First-principles data

1. initially bare (110)-oriented rutile TiO2 after a surface uptake of 3.5 × 10¹⁴ HCl/cm², 1.15 nm² cell: r²SCAN+rVV10 (remark: a rebuilt layer, which a real surface needn't reach; from a provisional projection; sensitive to the slab's thickness) ICOHP(Cl-Ti), mean for added Cl bonded to 1 Ti -3.73 eV, average Cl–Ti ICOBI of added Cl atoms coordinated to 1 Ti 0.74